Computed values

Compound	Space group	System	Functional	Remark	Result
HfZrO4	P21	Ce on Hf's site, an ordered alloy	DD-RSH-CAM	this charge state isn't settled	nearest-neighbour Ce–O distance, charge state +2 2.11 Å; magnitude of the Ce displacement from its lattice site for defect charge +2 0.09 Å; nearest-neighbour Ce–O distance, charge state +1 2.10 Å; magnitude of the Ce displacement from its lattice site for defect charge +1 0.08 Å; nearest-neighbour Ce–O distance, charge state 0 2.11 Å; magnitude of the Ce displacement from its lattice site for defect charge 0 0.10 Å
Pb2ZrTiO6	R3m	Ce on Zr's site	HSE06	this charge state isn't settled	nearest-neighbour Ce–O distance, charge state -2 2.19 Å; magnitude of the Ce displacement from its lattice site for defect charge -2 0.13 Å
YAG (Y3Al5O12)	-	Ce_Y center	DD-RSH-CAM	this charge state isn't settled	nearest-neighbour Ce–O distance, charge state -3 2.43 Å; magnitude of the Ce displacement from its lattice site for defect charge -3 0.02 Å